First-principles data

Calculations on a surface O atom (bonded to 2 Si, and to Al of the adsorbate; 1.0 Å below the adsorbate-free surface's top heavy atom) beside reacted AlHMe2 (split into C2H6Al (on O) and H (on Si)) on OH-terminated amorphous SiO2 (4.1 OH nm⁻²) (adsorbed at a surface density of 0.69 × 10¹⁴ per cm²) with r2SCAN on r2SCAN+rVV10 geometries (remark: one small patch, and a learned potential made the glass; the surface is metastable, as it has a lower form; other products may be lower) yield a ground-state Bader charge of O of -1.66 e and a Bader charge on core-ionised O, counting the hole's positive charge of -0.95 e.
Calculations on an O atom (bonded to H and O, and to Hf of the surface; donating an H bond to O) of intact adsorbed H2O2 on OH-terminated amorphous HfO2 (6.7 OH nm⁻²) (adsorbed at a surface density of 0.84 × 10¹⁴ per cm²) with r2SCAN on r2SCAN+rVV10 geometries (remark: one small patch, and a learned potential made the glass; less sure, as electrons probably drifted into a level that the hole pulls down) yield a Bader charge on core-ionised O, counting the hole's positive charge of -0.43 e and an adsorbate's uptake of Bader electrons in response to core ionisation (overstates the charge transfer) of 0.30.
With r2SCAN, we obtain for a nitrogen interstitial defect (N_i) in alpha-aluminium oxide (charge state +3) (remark: metastable, as the same atoms form a lower defect) an average Bader charge of 2 O atoms 1.4 Å from the defect center of -1.03 e, a net atomic charge from Bader analysis for one O atom 1.5 Å from the center of the defect of -1.05 e, a net atomic charge from Bader analysis for one Al atom 2.2 Å from the center of the defect of 2.51 e, a net atomic charge from Bader analysis for one Al atom 2.3 Å from the center of the defect of 2.50 e, an average Bader charge of 2 O atoms 2.4 Å from the defect center of -1.65 e and a net atomic charge from Bader analysis for one O atom 2.5 Å from the center of the defect of -1.65 e.